Computed values

the 180° domain wall on (10-10) in wurtzite Al0.750Ga0.250N, the zigzag inversion boundary IDB*, one random arrangement of 216 sites
functional: r²SCAN+rVV10
remark: not checked against measurements
domain-wall energy: 282 mJ/m²
mean Eb for domain wall motion by one step, wall kept flat: 564 mJ/m²

alpha-quartz silicon(IV) oxide in P3_221, no. 154, C–Mg defect pair (C_{Si}–Mg_{Si}), charge -2, C1 symmetry, local vibrational mode: the highest of 4, mainly a stretch of O-C
functional: r2SCAN meta-GGA
remark: its lab check passed, but had no case like this
harmonic vibrational frequency: 1393 cm⁻¹
vibrational frequency in the harmonic approximation with the defect's C labelled as ¹³C rather than ¹²C: 1364 cm⁻¹
harmonic frequency ω with an O atom 1.27 Å away from the defect's C labeled as ¹⁸O instead of ¹⁶O: 1365 cm⁻¹